[r2SCAN meta-GGA] Gd3O3Sb (space group C2/m): net magnetic moment μ = 0.00 Bohr magnetons per atom